Simulation summary

Crystal; Space group; Case; Functional; Closest He-Co contact [angstrom]
hexagonal cobalt; No. 194; Heᵢ, ferromagnetic host, a further low-energy position, helium adjacent to 4 cobalt atoms, 1.39 Å from the closest cobalt site of the undistorted lattice; RPBE; 1.72